First-principles data

[r2SCAN and r2SCAN+rVV10] BiInSn₂S₅ [Cmc2₁] (remark: has imaginary modes): electronic contribution to the dielectric constant = 10.9, index of refraction = 3.29, n_max − n_min = 0.355, normal-incidence reflectivity from ε∞ = 0.285, electronic polarizability = 41.0 Å³ per formula unit, highest longitudinal-optic (LO) polar mode frequency = 349 cm^-1
[HSE06] KNa₂CuO₂ [I4mm]: electronic contribution to the dielectric constant = 2.94, index of refraction = 1.71, n_max − n_min = 0.016, normal-incidence reflectivity from ε∞ = 0.069, electronic polarizability = 9.41 Å³ per formula unit